Computed values

hexagonal B1 Na1 O4 Ti1 [P-6c2, hexagonal], compare: mixture
functional: RPBE
volume in RPBE: 12.41 Å³ per atom
formation energy in RPBE: -2.442 eV per atom

BaCo12B6 [R-3m], compare: mixture
functional: RPBE
volume in RPBE: 10.61 Å³ per atom
formation energy in RPBE: -0.209 eV per atom
largest moment on an atom in RPBE: 1.02 μB